Cu17Sc2 (space group R-3m, #166); r²SCAN; cell volume per atom: 12.9 Å³ per atom